DFT results

Task: estimate the DD-r2SCAN result for N on O's site next to a vacancy of O in monoclinic HfO2 (P21/c) (on the O site with 3 Hf neighbours at a mean 2.08 Å and the O site with 3 Hf neighbours at a mean 2.08 Å, net spin 0 μB at charge +3 and 1 μB at charge +2, in a metastable form at charge +3) (remark: a lower electronic state was found; one charge is never the lowest (negative U); the carrier changes its orbital on the way; one vibration describes it poorly; from an extrapolated curve; such barriers missed their lab check, and real ones can be far lower).
Answer: classical capture barrier from the configuration-coordinate curves (electron capture at charge +3) 0.06 eV

Q: What does r2SCAN give for Cr on V's site in VN (P-6m2) (remark: not checked against measurements)?
A: The solution energy (against bulk Cr and bulk V) is 1.38 eV.

Q: What does r2SCAN+rVV10 give for one H2 molecule in non-crystalline Hf₂Si₂O₅N₂ (at one cell's bottleneck, in a ring of 1 Hf, 5 Si, 4 N and 2 O atoms, centred 1.98 Å from the nearest atom of the undisturbed glass, closest contact H to O 2.15 Å) (remark: a learned potential made the glass)?
A: The length of the hop over the barrier is 3.7 Å, the largest net move of an atom of the glass in the hop over the barrier is 0.2 Å, the barrier of that single hop from its shallower side (at coarser settings) is 0.55 eV and the barrier of that single hop from its deeper side (at coarser settings) is 0.82 eV.

Task: estimate the PBEsol ΔSCF on r2SCAN+rVV10 geometries result for an F atom (bonded to Ta of the surface) of reacted CF3 (split into CF2 (on Ta) and F (on Ta)) on bare cubic TaN(100), distorted (coverage 0.65 per nm²) (remark: its lab check passed, but had no case like this; the thin slab distorts; the surface is metastable, as it has a lower form; the slab is probably too thin, so it may be 0.4 eV off; other products may be lower).
Answer: core-level F 1s binding energy (from the Fermi level, calibrated to one measured line) 684.23 eV

Q: What does LAK on r2SCAN geometries give for a Ga atom (bonded to 4 O; 3.99 Å from the defect) at an O vacancy (charge 0; the missing O was bonded to 3 Ga; nearest metals Ga at 1.5 Å, Ga at 1.8 Å, Ga at 2.4 Å, Ga at 2.9 Å and In at 3.6 Å) in amorphous In-Ga oxide (In:Ga = 1:5) (remark: such values missed their lab check; a learned potential made the glass)?
A: The quadrupole coupling C_Q of ⁷¹Ga is 11.9 MHz.

Q: What does r2SCAN+rVV10//rev-vdW-DF2 give for the decomposition of *HCOOH to *HCO and *OH on CO-modified Ir(111) (CO coverage 3.9 nm⁻²) (slab area 1.03 × 10⁻¹⁴ cm² per cell) (remark: not checked against measurements)?
A: The reaction energy (each species adsorbed separately) is 0.17 eV.

Task: estimate the r2SCAN+rVV10 + transition-state theory with a kT/h prefactor result for an O vacancy near the interface of amorphous HfO2 on amorphous SiO2 (model 2) (2.6 Å into the amorphous HfO2 from interface 1, total charge 0, reaction: the O vacancy + H2 → 2 H on its cations) (remark: one path at one site in one model; the products have a lower arrangement; not checked against measurements).
Answer: log10 of the zero-point-corrected reverse rate per second (at 125 °C) -17.4 and log10 of the zero-point-corrected reverse rate per second (at 400 °C) -4.8

Task: estimate the ωB97X-D3(BJ) result for gaseous Ni(vtms)(CO)3⁺ (doublet, cation of: tricarbonyl(vinyltrimethylsilane)nickel).
Answer: Hirshfeld charge on the Ni atom 0.16 e, Hirshfeld charge on the vinyltrimethylsilane ligand 0.27 e, Hirshfeld charge on each carbonyl ligand 0.18 e, Hirshfeld spin population on the Ni atom 0.95, Hirshfeld spin population on the vinyltrimethylsilane ligand 0.01 and Hirshfeld spin population on each carbonyl ligand 0.01

Q: What does r2SCAN-D4/SMD//B3LYP-D4 give for the aluminum silicate model compound SiF₃-OAl(OH)₂(H₂O) undergoing Si–O cleavage by HF in aqueous medium (associative attack at 1 molar etchant, with 3 more water molecules included explicitly) (remark: this method missed its lab check; includes the metal's uptake of water; the metal may hold too few waters; forms with a further bridge, which can be much lower, were left out)?
A: The Gibbs energy of the third intermediate relative to the separated reactants (adduct, 25 °C) is -28.1 kJ/mol, the Gibbs energy of the fourth intermediate relative to the separated reactants (adduct, 25 °C) is -32.0 kJ/mol, the Gibbs energy of the fifth transition state relative to the separated reactants (Si-O breaks, 25 °C) is 6.5 kJ/mol and the Gibbs energy of the product complex relative to the separated reactants (25 °C) is -16.5 kJ/mol.

Task: estimate the DD-r2SCAN + one-dimensional multiphonon theory with HSE06 coupling result for a nearest-neighbor Ga(Zn)–V(Zn) pair in InGaZnO₄ (indium gallium zinc oxide) (P2/m) (cation-ordered cell, M = 1 μB at charge 0, M = 0 μB at charge -1) (remark: one charge is never the lowest (negative U); from an extrapolated curve; near or past the s-wave limit, so it only shows fast capture; such values missed their lab check badly, and real capture can be far faster).
Answer: direct multiphonon capture cross-section at 300 K (hole capture at charge -1) 2.7e-14 cm²

Task: estimate the PBEsol ΔSCF on r2SCAN+rVV10 geometries result for a surface O atom (bonded to 4 La; 0.9 Å below the adsorbate-free surface's top heavy atom) beside reacted HCl (split into Cl (on La) and H (on O)) on hexagonal La₂O₃ with a bare (0001) surface (at a coverage of 0.83/nm²) (remark: its lab check passed, but had no case like this; other products may be lower; a little less sure, as it converged slowly).
Answer: core-level O 1s binding energy (from the vacuum level of the adsorbate-free surface, calibrated to one measured line) 533.31 eV

Q: What does r2SCAN give for an O atom (bonded to 2 Ga and 1 Zn; 2.55 Å from the defect) at interstitial H (charge +1; as a hydroxyl; nearest metals Ga at 2.3 Å, Ga at 2.3 Å, Zn at 2.4 Å, Ga at 2.7 Å and Zn at 3.0 Å) in amorphous Ga-Zn-O with Ga:Zn = 1:1 (remark: such values missed their lab check; a learned potential made the glass; includes a lasting rearrangement of the glass)?
A: The quadrupole coupling C_Q of ¹⁷O is 2.81 MHz and the field-gradient asymmetry η is 0.68.

Q: What does LAK on r2SCAN geometries give for a Zn atom (bonded to 5 O; to 4 O without the defect; 3.70 Å from the defect) at an O vacancy with one H 3.9 Å away (charge -1; as H on metal; the missing O was bonded to 1 In and 2 Ga; the metals nearest to the vacant site are In at 1.4 Å, Ga at 1.7 Å, Zn at 2.2 Å, Ga at 2.8 Å and Zn at 3.6 Å) in amorphous In-Ga-Zn-O (In:Ga:Zn = 1:2:1) (remark: such values missed their lab check; a learned potential made the glass; metals trap two of the electrons, and in HSE06 such forms are almost never as stable as charge +1)?
A: The quadrupole coupling C_Q of ⁶⁷Zn is -24.4 MHz.

Q: What does r2SCAN-D4/SMD//B3LYP-D4 give for the aqueous cleavage of the Si-O bond of Si(CH3)F2-OSiH3 (a cluster model of a low-k organosilicate) by acid hydrolysis with H3O⁺ (3 further explicit waters, etchant at 1 mol/L, associative path) (remark: this method missed its lab check; probably too high, as the hydronium must stay beside the bond)?
A: The Gibbs energy barrier at 25 °C (largest rise from the reactants or any minimum reached first) is 89.4 kJ/mol and the log10 of the Eyring rate per bond in s⁻¹ (25 °C, 1 mol/L of etchant) is -2.9.

Q: What does r2SCAN+rVV10//rev-vdW-DF2 give for N₂H₄* dissociation to 2 NH₂* on Ru(101̄5) pre-covered with 8.9 O atoms/nm² (slab area 1.35 × 10⁻¹⁴ cm² per cell) (remark: the same calculation in rev-vdW-DF2 missed its lab check on clean surfaces' barriers; the layer rearranges into a higher form than its reference, and a lower one may exist; the search may have missed a lower arrangement of the layer; any barrier to entering the layer is left out)?
A: The energy of the transition state relative to the gas-phase reactant is -1.12 eV.

Task: estimate the PBEsol result for rock-salt MgO with 2 Li in place of Mg and 2 F in place of O in a 16 f.u. cell (lowest arrangement found, stress-free, space group Fmmm, pseudocubic axes a ≤ b ≤ c, single domain at 0 K and fixed strain) (remark: not checked against measurements; r2SCAN+rVV10 misses the rise in permittivity seen in real (Be,Mg)O films).
Answer: permittivity between fields of ±1 MV/cm (along a) 10.4, polarization induced by 1 MV/cm (along a) 0.83 μC/cm² and energy density stored at 1 MV/cm (along a) 0.42 J/cm³

Task: estimate the PBEsol on r2SCAN+rVV10 geometries result for a free-standing (001) film of 6 cation layers cut from polar orthorhombic (Pca21) ZrO2 (polar axis c, with 2 HCl taken up on each face per 27 Å² cell, faces named by its polarization as cut) (remark: not checked against measurements; the film left that phase as it relaxed, and what it became depends on the search; rough, as the bare film leaves this phase).
Answer: energy change from the bare film (per HCl taken up, negative if favorable) -1.333 eV

Task: estimate the r2SCAN-D4//ωB97X-D3(BJ) result for Rh(Me-amd)(CO)₂ + CH₃OH → RhH(Me-amd)(CH₃O)(CO)₂ (oxidative addition, gas phase) (Me-amd: N,N'-dimethylacetamidinate) (remark: the same calculation in ωB97M-V missed its lab check on activation energies).
Answer: activation enthalpy at 298 K (from separated reactants, singlet path) 137.9 kJ/mol

Q: What does rev-vdW-DF2 give for RuCl₂(CO)₃ adsorbed on the Al-terminated RuAl(100) surface precovered with 14.9 Al atoms/nm² (slab area 1.07 × 10⁻¹⁴ cm² per cell) (remark: this method missed its lab check on clean surfaces; it may split as it lands; the layer is metastable)?
A: The adsorption energy (negative if bound) is -4.42 eV.

Task: estimate the B3LYP-D4/C-PCM result for TS2 for cleavage of the Si–O bond of the SiO₂ model cluster SiF₃-OSi(OH)₃ by H₃PO₄ in water (no further explicit waters, etchant at 1 mol/L, associative path; at this point: H transfer).
Answer: Si-O distance (bond to the leaving group) 1.823 Å and magnitude of the imaginary frequency 709 cm-1

Q: What does rev-vdW-DF2 give for Cl transfer to the surface (SiH₃Cl* → SiH₃* + Cl*) on the Si-terminated Mo₃Si(110) slab with a preadsorbed Br layer of 7.4 atoms nm⁻² (slab area 1.35 × 10⁻¹⁴ cm² per cell) (remark: the layer rearranges into a higher form than its reference, and a lower one may exist)?
A: The Si-Cl distance in the transition state (breaking bond) is 2.98 Å, the magnitude of the transition state's imaginary frequency (rigid slab) is 92 cm-1, the net Bader charge on the adsorbate in the transition state is -0.50 e and the zero-point correction to the forward barrier is -0.02 eV.

Q: What does HSE06 give for a nearest-neighbor Si(C)–Hᵢ pair in 4H-CSi (P6₃mc) (C_h site, net magnetic moment 0 μB at q = +1 and 1 μB at q = 0, not the lowest-energy form but a metastable one at q = +1) (remark: one charge is never the lowest (negative U); one vibration describes it poorly; from an extrapolated curve; such barriers missed their lab check, and real ones can be far lower)?
A: The classical capture barrier from the configuration-coordinate curves (electron capture at charge +1) is 0.05 eV, the Marcus capture barrier (electron capture at charge +1) is 0.00 eV and the Marcus capture barrier (hole capture at charge 0) is 0.14 eV.

Task: estimate the r2SCAN result for an In atom (bonded to 4 O at 2.06 to 2.14 Å) in amorphous In-Ga-Zn-O (In:Ga:Zn = 2:3:1) (non-defective cell, melt-quench realization 7) (remark: such values missed their lab check, which had only other elements; a learned potential made the glass).
Answer: quadrupole coupling C_Q of ¹¹⁵In -170 MHz and field-gradient asymmetry η 0.72

Task: estimate the r2SCAN-D4/SMD//B3LYP-D4 result for the aqueous cleavage of the Hf-O bond of HfF3-OHf(OH)3 (a cluster model of HfO2) by H3PO4 (3 further explicit waters, etchant at 1 mol/L, a path on which the metal first binds the new group) (remark: this method missed its lab check; the change with temperature is unreliable; the metal has fewer neighbors than in many solids, so may react far more easily than its film; the metal may hold too few waters; ωB97M-V's barriers on metals are below measured ones; forms with a further bridge, which can be much lower, were left out).
Answer: log10 of the Eyring rate per bond in s⁻¹ (80 °C, 1 mol/L of etchant) 6.2 and log10 of the Eyring rate per bond in s⁻¹ (160 °C, 1 mol/L of etchant) 7.5